Q: What does r2SCAN+rVV10 give for BiCaSe2F (P4/nmm)?
A: The energy of formation is -1.9 eV/atom.

Task: estimate the r²SCAN result for PdPt5Zn6 (P2/m).
Answer: energy of formation -0.6 eV/atom

Task: estimate the r²SCAN result for CoSi4 (cobalt silicide) (I4/mmm).
Answer: energy of formation -0.1 eV/atom

Q: What does r²SCAN give for SrPd3Si2 (strontium palladium silicide) (C2/m)?
A: The energy of formation is -0.7 eV/atom.

Task: estimate the r²SCAN result for TaPdAl2 intermetallic (P4/mmm).
Answer: energy of formation -0.6 eV/atom

Task: estimate the r2SCAN+rVV10 result for FrInO (francium indium oxide) (Cmce).
Answer: energy of formation -1.3 eV/atom

Q: What does r²SCAN give for ordered LaIr2Sn0.5Ge1.5 (P-4m2)?
A: The energy of formation is -0.8 eV/atom.

Q: What does r²SCAN give for Y4C2F (Imma)?
A: The energy of formation is -1.2 eV/atom.